Computed values

With a mean-field microkinetic model on optB88-vdW//rev-vdW-DF2 (worse than guessing on published processes), we obtain for thermal ALD of Ir on Ir(111) from IrCp(CO)2, then NH3, then H2 (doses: 10 Pa for 2 s then 100 Pa for 10 s then 100 Pa for 10 s, with 5 s purges) (remark: this model missed its lab check; the precursor already loosens a ligand as it lands; the model has no sink for the precursor's carbon, so any that stays limits growth; no growth of Ir, with solid C favoured; that may be false, as this functional puts deposition too far uphill) a net Ir atom uptake per ALD cycle at 200 °C of 0.00 atoms/nm² and a net Ir atom uptake per ALD cycle at 300 °C of 0.0051 atoms/nm².